Calculated properties

| Formula | Case | Method | Remark | Mean energy of the majority-spin Sb p level in the conduction band (above the valence band edge) [eV] | Bottom of the majority-spin Sb p level in the conduction band (above the valence band edge) [eV] | Top of the majority-spin Sb p level in the conduction band (above the valence band edge) [eV] | Filling of the majority-spin Sb p level in the conduction band [%] | Share on Sb of the majority-spin Sb p level in the conduction band [%] |
|---|---|---|---|---|---|---|---|---|
| MgZnO2 (Pmc2₁) with 12.5% Sb substitution for Mg (2.6×10²¹ cm⁻³) | ordered alloy, periodic neutral dopants, undoped r2SCAN lattice, site symmetry m, no SOC | r2SCAN | not checked against measurements; the host is distorted throughout the cell; another form is close in energy, and other methods may prefer it | 4.65 | 3.56 | 6.03 | 0.0 | 36 |